Simulation summary

diamond cubic Si, point defect $\mathrm{C_{i}}$, with 1 × 10²⁰ cm⁻³ of charge-neutral defects; HSE06 (partly with r2SCAN force constants) + T-matrix and Boltzmann transport (remark: the same calculation in r2SCAN missed its lab check; rough, as its electronic state depends on the k-points; rough, as an atom is too loosely held to be harmonic); drop in κ$_{lat}$ at T = 300 K 61 %; additional thermal resistivity at 300 K 8.8 m K/kW